Calculated properties

| compound | space group | case | theory | remark | result |
|---|---|---|---|---|---|
| reactant-side complex along the gas-phase abstraction path from NiCl2 + GeH3 to NiCl + GeH3Cl | - | calculated as a doublet | ωB97X-D3(BJ) | - | S − ΣS(free reactants) at 298 K, 1 bar -132.5 J/(mol K); Ni–Ge distance for the extra bond between the two reactants 2.34 Å; Mayer bond order of the additional Ni–Ge bond between the two reactants 0.64; Hirshfeld fragment charge (first reactant) -0.22 e; Nα − Nβ on the first reactant fragment 1.12 |
| gas-phase reaction NiI2 + SiH4 → NiHI + SiH3I | - | - | transition-state theory on CCSD(T)//PBE0-D3(BJ) | not checked against measurements; the saddle lies below the separated products; the program warned about an electronic state; a large T1 diagnostic; oxidative addition wasn't searched | log10 of the pseudo-first-order rate constant in s⁻¹ at 100 Pa of co-reactant and 200 °C -4.8; log10 of the pseudo-first-order rate constant in s⁻¹ at 100 Pa of co-reactant and 300 °C -3.2; log10 of the pseudo-first-order rate constant in s⁻¹ at 100 Pa of co-reactant and 400 °C -2.0 |
| GaAlSb2 | P-4m2, #115 | point defect Rh_Al, atomically ordered alloy | r2SCAN+rVV10 with HSE06 band edges | a lower state may be missing | most positive stable charge 1 e |
| hydroxylated m-HfO2(-111) with terminal and bridging OH coverages of 2.3 and 2.3 nm⁻² | - | surface Hf atom (bonded to 7 O; 1.5 Å below the adsorbate-free surface's top heavy atom) beside intact adsorbed WCl6, 0.76 nm⁻² coverage | PBEsol ΔSCF on r2SCAN+rVV10 geometries | its lab check passed, but had no case like this; its calibration, in a metal, may not carry over; at best metastable, as a reacted form is lower; a bond of the surface opens; less sure for a transition metal in a compound | Hf 4f7/2 core ionization energy (relative to the vacuum level of the surface with no adsorbate, calibrated using one experimental peak) 20.71 eV |
| amorphous In-Ga-Zn oxide (In:Ga:Zn = 2:3:1) | - | Ga atom (bonded to 5 O; 3.93 Å from the defect) at an O vacancy (charge +2; the missing O was bonded to 2 Ga and 1 Zn; nearest metals Ga at 1.7 Å, Ga at 2.3 Å, Zn at 2.5 Å, Ga at 3.4 Å and Zn at 3.7 Å) | r2SCAN meta-GGA | not checked against measurements; a learned potential made the glass; includes a lasting rearrangement of the glass; without the cell's charged background, about 0.2 eV higher per unit of positive charge; with the core hole its sign may differ | ΔEB(Ga 1s, initial state) with respect to the pristine-film Ga average -0.41 eV; initial-state Ga 1s core-level shift (CLS) from the same atom's binding energy in the pristine structure 0.06 eV |
| amorphous gallium zinc oxide with an atomic Ga:Zn ratio of 5:1 | - | Zn atom (neighbours O at 1.93, 2.04, 2.07, 2.22, 2.40 and 2.41 Å; nearest metal Ga at 2.98 Å), quenched sample no. 3, free of defects | LAK ΔSCF on r2SCAN geometries | not checked against measurements; a learned potential made the glass | Zn 2p core-level binding energy shift relative to the Zn average in the defect-free film 0.12 eV |
| substitutional S on the site of a threefold N with two Al and one Ga neighbours, near the SiO2/polar Al0.25Ga0.75N interface | - | d = 1.0 Å into Al0.25Ga0.75N, interface 2: N-polar Al0.25Ga0.75N(000-1)/SiO2 | HSE06 hybrid DFT | one site in one model | net magnetic moment (spin only) in charge state +1 1 μ_B; shortest bond length of the S atom, to Al, charge state +1 2.248 Å; intrinsic atomic orbital charge, S atom, q = +1 -0.02 e; maximum Hirshfeld spin moment on a single atom (S), charge state +1 0.43 μ_B |
| gaseous TeMe(NiPr2) | - | name: (diisopropylamido)(methyl)tellurium | binary-encounter-Bethe (BEB) theory on Hartree-Fock orbitals with an ωB97M-V threshold | not checked against measurements | total EI cross section (50 eV) 25.0 Å²; total EI cross section (70 eV) 26.1 Å²; total EI cross section (100 eV) 25.1 Å²; total EI cross section (200 eV) 19.6 Å²; total EI cross section (500 eV) 11.3 Å²; total EI cross section (1000 eV) 6.81 Å² |
| amorphous In-Ga-Zn oxide (In:Ga:Zn = 1:3:2) | - | O atom (bonded to 1 Ga and 2 Zn; to 1 In, 1 Ga and 2 Zn without the defect; 3.80 Å from the defect) at an O vacancy holding one H (charge -1; as H on metal; the missing O was bonded to 2 In, 1 Ga and 1 Zn; nearest metals Ga at 2.1 Å, In at 2.2 Å, Zn at 2.2 Å, In at 2.4 Å and Zn at 3.2 Å) | r2SCAN meta-GGA | not checked against measurements; a learned potential made the glass; it may ionize in a larger cell; metals trap two of the electrons, and in HSE06 such forms are almost never as stable as charge +1; without the cell's charged background, about 0.2 eV higher per unit of positive charge; with the core hole its sign may differ | ΔEB(O 1s, initial state) with respect to the pristine-film O average 0.02 eV; initial-state O 1s core-level shift (CLS) from the same atom's binding energy in the pristine structure -0.13 eV |
| (OH + H)/GaAs(110) (one Ga-OH bond per top Ga, one As-H bond per top As) | - | C atom (in C2H5Zn; bonded to 2 H, C and Zn) of the adsorbed product of the step O-H* + ZnEt2 → O-ZnEt* + C2H6, 0.74 nm⁻² coverage | r2SCAN ΔSCF on r2SCAN+rVV10 geometries | not checked against measurements; the surface is metastable, as it has a lower form; the product may have lower forms | C 1s CLS relative to C bonded to 2 H, C and Zn in gas-phase DEZ -1.20 eV; initial-state part of the C 1s binding-energy shift relative to C bonded to 2 H, C and Zn in gaseous diethylzinc 0.12 eV; final-state (screening) part of the C 1s shift (relative to C bonded to 2 H, C and Zn in gaseous ZnEt2) -1.32 eV |
| clean Ta(110) surface | - | surface Ta atom (bonded to 10 Ta, and to B of the adsorbate; level with the adsorbate-free surface's top heavy atom) beside the adsorbed product of the step BCl3 → BCl2* + Cl*, 0.81 nm⁻² coverage | r2SCAN ΔSCF on r2SCAN+rVV10 geometries | its lab check passed, but had no case like this; the product may have lower forms | binding energy of the Ta 4f7/2 photoemission line (zero at the Fermi level, calibrated using one measured line) 21.96 eV; Ta 4f7/2 relative binding energy (substrate line set to zero) 0.39 eV; Ta 4f7/2 CLS in the initial-state approximation, relative to the substrate peak 0.42 eV; final-state component of the Ta 4f7/2 CLS (referenced to the substrate line) -0.03 eV |
| bare Ni(111) | - | ordered monolayer of the sulfonic acid C8H18O3S (R-SO3H → RSO3* + ½ H2, R = octyl), 3.85 molecules per nm², 1 per cell | BEEF-vdW on rev-vdW-DF2 geometries | this kind of calculation missed its lab check; such changes were mostly too negative | work function shift relative to the uncoated surface -0.22 eV |
| α-cristobalite SiO2(101) surface with 4.9 single silanol groups/nm² | - | reaction O-Zr(NEtMe)3* + H2O + H2O → O-Zr(NEtMe)2(OH)* + HNEtMe + H2O (co-reactant's ligand exchange; following O-H* + Zr(NEtMe)4 → O-Zr(NEtMe)3* + HNEtMe; the grafted Zr is bonded to one O and one OH of the surface), simulation cell of area 1.63 nm² | HSE06-D3(BJ)//r2SCAN+rVV10 with a ωB97M-V cluster correction | not checked against measurements; other bonds change too | ΔE_rxn (separated reactants → separated products) -1.69 eV; ΔE (separated reactants → adsorbed products, before desorption) -2.08 eV; E_des (both gaseous products) 0.40 eV |
| amorphous indium gallium oxide with an atomic In:Ga ratio of 1:5 | - | O atom (neighbours Ga at 1.87 Å (which has 4 O), Ga at 1.90 Å (5 O), Ga at 2.15 Å (3 O); 3.08 Å from the defect) at an O vacancy holding one H (charge -1; as H on metal; the missing O was bonded to 3 Ga; nearest metals Ga at 1.8 Å, Ga at 1.8 Å, Ga at 2.0 Å, Ga at 3.3 Å and Ga at 3.6 Å) | LAK ΔSCF on r2SCAN geometries | not checked against measurements; a learned potential made the glass; metals trap two of the electrons, and in HSE06 such forms are almost never as stable as charge +1; without the cell's charged background, about 0.2 eV higher per unit of positive charge | O 1s core-level binding energy shift relative to the O average in the defect-free film -0.12 eV |
| amorphous-phase In2O3 | - | In atom (with a share of the trapped electrons; neighbours O at 2.07, 2.10, 2.17 and 2.27 Å; nearest metal In at 2.78 Å; 2.5 Å from the defect) at interstitial H (charge -1; as a hydroxyl; nearest metals In at 2.5 Å, In at 2.6 Å, In at 2.7 Å, In at 2.9 Å and In at 3.0 Å) | HSE06 ΔSCF on r2SCAN geometries | not checked against measurements; a learned potential made the glass; it may ionize in a larger cell; metals trap two of the electrons, and in HSE06 such forms are almost never as stable as charge +1; without the cell's charged background, about 0.2 eV higher per unit of positive charge | In 3d core-level binding energy shift relative to the In average in the defect-free film -0.27 eV |
| Si(100)-(2×1):H,OH (one of each per dimer, OH at the same end of every dimer in a row) | - | band of the Si-H stretch of SiH bonded to three Si (one mode per cell) at the reacting site before the step O-H* + O-HfCl3* → (O)2HfCl2* + HCl (earlier: HfCl4 binds at O-H and loses Cl as HCl), simulation cell of 1.2 nm² | DFT (PBEsol) | not checked against measurements | surface-normal component of the infrared intensity per cell 4.4 km/mol |
| SiC | P63mc | interstitial O at the threading edge (a-type) dislocation, 4H polytype, Burgers vector 1/3⟨11-20⟩, line along [0001], glide plane (1-100), lowest core structure found, one defect per 10.1 Å of line | r2SCAN meta-GGA | - | nearest-neighbor distance of O at the dislocation core, charge state +1 1.76 Å; net atomic charge of O at the dislocation core from Löwdin population analysis, charge state +1 -0.72 e; distance from the dislocation core center to the most stable site, q = +1 2.2 Å; excess Voronoi cell volume in the defect-free core at its preferred segregation site (charge state +1) 7.1 % |
| amorphous oxide with a metal composition of In:Ga:Zn = 1:2:1 | - | O atom (neighbours Ga at 1.81 Å (which has 4 O), Ga at 1.85 Å (4 O), In at 2.31 Å (3 O); 3.57 Å from the defect) at an O vacancy holding one H (charge -1; as H on metal; the missing O was bonded to 1 In, 1 Ga and 1 Zn; nearest metals In at 1.6 Å, Zn at 1.9 Å, Ga at 2.1 Å, Ga at 3.1 Å and Ga at 3.3 Å) | LAK ΔSCF on r2SCAN geometries | not checked against measurements; a learned potential made the glass; it may ionize in a larger cell; metals trap two of the electrons, and in HSE06 such forms are almost never as stable as charge +1; includes a lasting rearrangement of the glass; without the cell's charged background, about 0.2 eV higher per unit of positive charge | O 1s core-level binding energy shift relative to the O average in the defect-free film -0.34 eV |
| Al(CH3)2Cl* → Al(CH3)Cl* + CH3* on Al-terminated Ni2Al3(10-11) | - | - | harmonic transition-state theory on optB88-vdW//rev-vdW-DF2 | the same calculation in rev-vdW-DF2 missed its lab check on barriers | log10 of the forward rate constant in s⁻¹ at 200 °C 10.5; log10 of the forward rate constant in s⁻¹ at 300 °C 10.9; log10 of the forward rate constant in s⁻¹ at 400 °C 11.2; lg(k_rev/s⁻¹) at 300 °C, site-normalised, unit coverages 7.6; log10 of the reactive sticking probability at 300 °C 0.0 |
| RuTi | Pm-3m | Ag migration by the vacancy mechanism, on Ti's site, paired with a vacancy of Ti | PBEsol on r2SCAN geometries | the same calculation in r2SCAN missed its lab check; may not be converged with the cell's size; an upper bound | Ea for diffusion at constant cv 3.05 eV |
| an extra Cl atom in amorphous Ti42Si8N50 | - | mean over cells, without zero-point energy | RPBE on rescaled r2SCAN geometries | not checked against measurements; a most stable site has a host atom moved to another place, and a lower one may have been missed; the glass itself settled at a site, which makes this unsure; a site's energy may be too low, if the glass itself settled; a learned potential made the glass | solution energy per atom at the most stable site relative to Cl2 gas -1.33 eV |
| Si3N4(0001) (beta phase) with surface concentrations of 6.0 × 10¹⁴ F/cm² and 6.0 × 10¹⁴ NH/cm² | - | ligand transfer F* + Si(CH3)3(NMe2) → NMe2* + SiF(CH3)3, which hands NMe2 to a top Si atom (originally bonded to 3 N and 1 F), cell area 1.50 nm² | r2SCAN+rVV10 | this method missed its lab check on barriers | activation energy from the adsorbed state 2.19 eV; ETS − E_separated reactants 1.67 eV; transition-state energy relative to the adsorbed products 2.32 eV; effective barrier including desorption, defined as the largest rise from any state to a later state 2.19 eV |
| HCHO* → HCO* + H* on Ir(111) already carrying 2.9 × 10¹⁴ PF3/cm² | - | A = 1.03 nm² | RPBE//rev-vdW-DF2 | the saddle is mainly another motion than the bond's breaking | forward barrier Ea,fwd, referenced to the adsorbed reactant 0.13 eV; reverse Ea relative to isolated adsorbed products 0.74 eV |
| CH3O-covered Co/Si-terminated CoSi2(110) | - | A = 1.21 nm² | rev-vdW-DF2 | not checked against measurements; the surface itself rearranges | Ē_f per adsorbate (θ = 10.7 nm⁻², zero of energy: CH4(g), H2O(g), H2(g)) 0.67 eV |
| amorphous oxide with a metal composition of In:Ga:Zn = 1:4:1 | - | quenched sample no. 6, free of defects | LAK ΔSCF on r2SCAN geometries | such values missed their lab check; a learned potential made the glass | change in the site-averaged binding-energy spacing ΔEB(O 1s − In 3d) on going from crystalline In2O3 to the sample 0.36 eV; change in the average O 1s − Ga 2p binding energy difference relative to crystalline β-Ga2O3 -0.07 eV; change in the site-averaged binding-energy spacing ΔEB(O 1s − Zn 2p) on going from crystalline ZnO to the sample -0.05 eV |
| interstitial O near the interface of amorphous HfO2 on amorphous SiO2 | - | 3.4 Å into the amorphous HfO2 from interface 2, bonded to 2 O at charge +2, bonded to 4 Hf at charge -2, Fermi level at the VBM of amorphous HfO2, against O2 molecules | HISS | one site in one model; not checked against measurements | E_form(q = 0) 0.87 eV; E_form(q = -1) 4.13 eV |
| Ga substituting for Hf near the a-HfO2/a-InGaZnO4 interface | - | 6-coordinated site (all O) in amorphous HfO2, 1.7 Å away from interface 2 | HSE06 hybrid DFT | one site in one model; involves a charge at which the stack's own anions bond to each other; this method missed its lab check; includes rebonding | mass-weighted distortion ΔQ (+1/-1) 11.8 amu^½ Å |
| m-ZrO2 | - | Sr_Zr–Nb_Zr center, charge -2, spin 1/2, about C1 symmetry, nucleus: Nb with 7 O at 1.94 to 2.29 Å, part of the defect and with the most spin | DD-PBE0 on HSE06 geometries | - | net spin within the atom's Voronoi cell 0.738 electrons |
| gaseous GaMe(AsH3) | - | name: (arsine)(methyl)gallium | binary-encounter-Bethe (BEB) theory on G0W0 levels//ωB97X-D3(BJ) | not checked against measurements | Maxwellian electron-impact ionization rate coefficient at Te = 2 eV 9.3e-16 m³/s; Maxwellian electron-impact ionization rate coefficient at Te = 3 eV 5.2e-15 m³/s; Maxwellian electron-impact ionization rate coefficient at Te = 5 eV 2.6e-14 m³/s; Maxwellian electron-impact ionization rate coefficient at Te = 10 eV 1.1e-13 m³/s |
| bare tetragonal SrTiO3(001), SrO-ended | - | ordered monolayer of the thiol C10H5F17S (R-SH → RS* + H*, R = 1H,1H,2H,2H-perfluorodecyl, H* on a surface anion), Γ = 2.2 molecules nm⁻², 2/cell | optB88-vdW on rev-vdW-DF2 geometries | this kind of calculation missed its lab check; such changes were mostly too negative | ΔΦ (vacuum level shift, no band bending) 1.87 eV |
| Al(CH3)F2 adsorbate on the Al/Ru-terminated RuAl(110) facet | - | - | detailed balance with unit sticking on RPBE//rev-vdW-DF2 | the same calculation in rev-vdW-DF2 missed its lab check on binding energies | log10 of the desorption rate constant in s⁻¹ at 200 °C 9.6; log10 of the desorption rate constant in s⁻¹ at 300 °C 11.0; log10 of the desorption rate constant in s⁻¹ at 400 °C 11.9 |
| vitreous Si4O5N2 | - | reaction Si-N + H2 → Si-H + H-N of one molecule with one Si-N bond, one site selected as typical, initial bond length 1.71 Å, attacked Si linked to 1 O and 3 N, leaving-group N to 3 Si at 113° and 119° to the bond being broken | r2SCAN+rVV10 | barely checked against measurements; a learned potential made the glass; probably about 0.2 eV too low, to judge by coupled cluster on molecules; the attacked bond doesn't fully break | transition-state energy relative to the gas-phase molecule and pristine glass 2.61 eV; Ea (from the molecule's lowest state next to the bond) 2.68 eV |